Calculated properties

NaNbO3 (Pm-3m) was studied in GW (G0W0 from PBE), where its calculated band gap equals 2.50 eV. Experiment gives it a band gap of 3.29 eV (cubic perovskite).

Within PBE, In2GaAlO6 (R3) (+2.25% uniaxial strain along [0001]) is found to have a calculated band gap of 1.81 eV.